DFT results

HfO2 glass, one Kr atom, bottleneck geometry for a single cell: centre to nearest atom of the empty glass 1.18 Å, shortest guest–glass separation Kr···O 2.43 Å
functional: transition-state theory on r2SCAN+rVV10
remark: not checked against measurements; a learned potential made the glass; bonds of the glass change; the gas only turns or shifts at the saddle; the barrier is only a lower bound for its path; a lower path may be missing; uncertain by an order of magnitude or more; a real film may be far more permeable
cell-specific log10 permeability (mol/(m s Pa), dilute gas, T = 25 °C): -138.9
cell-specific log10 permeability (mol/(m s Pa), dilute gas, T = 200 °C): -92.9
cell-specific log10 permeability (mol/(m s Pa), dilute gas, T = 400 °C): -69.7